{"formula": "the gas-phase reaction HfI4 + cyclo[CH2SiH2CH2SiH2] → Hf(CH2SiH2CH2SiH2I)I3", "case": "second reactant: a molecular model of a carbosilane ring of two Si; surface modeled: a low-k organosilicate", "xc": "ωB97M-V//ωB97X-D3(BJ)", "remark": "another of the model's groups binds in the highest saddle, which may lie too low", "κ_Eck at 100 °C for the highest-lying TS": 1, "κ_Eck at 200 °C for the highest-lying TS": 1, "κ_Eck at 300 °C for the highest-lying TS": 1, "κ_Eck at 400 °C for the highest-lying TS": 1}
{"formula": "gas-phase reaction MoF6 + Si(NH2)(OSiH3)3 → Mo(NHSi(OSiH3)3)F5 + HF", "case": "second reactant: a molecular model of an amino group on oxide; surface modeled: silicon oxynitride", "xc": "ωB97M-V//ωB97X-D3(BJ)", "κ_Eck at 100 °C for the highest-lying TS": 1, "κ_Eck at 200 °C for the highest-lying TS": 1, "κ_Eck at 300 °C for the highest-lying TS": 1, "κ_Eck at 400 °C for the highest-lying TS": 1}